Formula & Space group & Functional & Remark & Energy of mixing from ZnS and ZnTe in the P63mc structure [meV/atom] \\
\hline
Zn2TeS & Pmc21 & OFR2 & doubtful: it includes the strain energy of another functional's geometry & 42.08 \\